Within r2SCAN, monoclinic Ba4AgAu3Sb4 in C2 is found to have a mass per unit volume of 7.620 g cm⁻³, a mean nearest-neighbour (NN) spacing of 3.045 Å, a lattice constant a of 6.751 Å, a cell length b of 16.59 Å, a lattice parameter c of 6.751 Å and a conventional unit-cell parameter β of 90.20 deg. Within r2SCAN, cubic HfZrMo2 in Fm-3m is found to have a mass per unit volume of 10.46 g cm⁻³, a mean nearest-neighbour (NN) spacing of 2.876 Å, a lattice constant a of 6.643 Å and an average distance from the Zr site to its 8 nearest neighbors of 2.876 Å. Within r2SCAN, orthorhombic Sc2Ru4BCSi2 in Amm2 is found to have a mass per unit volume of 7.173 g cm⁻³, a mean nearest-neighbour (NN) spacing of 2.234 Å, a lattice constant a of 5.698 Å, a cell length b of 5.694 Å, a lattice parameter c of 8.179 Å and an average distance from the Ru site to its 4 nearest neighbors of 2.268 Å. Within r2SCAN, orthorhombic InAlPAs in Pmm2 is found to have a mass per unit volume of 4.252 g cm⁻³, a mean nearest-neighbour (NN) spacing of 2.456 Å, a lattice constant a of 4.072 Å, a cell length b of 4.099 Å, a lattice parameter c of 5.796 Å and an average distance from the Al site to its 4 nearest neighbors of 2.433 Å.